First-principles data

1. orthorhombic palladium boride (Pd3B2) (Imma): vdW-DF3-opt1 (remark: doubtful: it includes the strain energy of another functional's geometry) formation energy 0.02 eV atom⁻¹
2. tetragonal MoBO4 (I-4): PBEsol formation energy -1.96 eV atom⁻¹
3. Nb5Sb (Cmmm): HSE06 formation energy -0.22 eV atom⁻¹
4. hexagonal lithium niobium telluride (LiNbTe2) (P63/mmc): PBEsol formation energy -0.70 eV atom⁻¹
5. tetragonal lithium cadmium indium telluride (LiCd2InTe4) (I-42m): PBEsol formation energy -0.48 eV atom⁻¹
6. monoclinic ordered AsSbSe1.5Te1.5 (Pm): r2SCAN formation energy 0.05 eV atom⁻¹
7. triclinic TeSe (P1): PBEsol formation energy -0.02 eV atom⁻¹
8. orthorhombic ordered AlAs0.8Sb0.2 (Imm2): vdW-DF-cx (remark: doubtful: it includes the strain energy of another functional's geometry) formation energy -0.41 eV atom⁻¹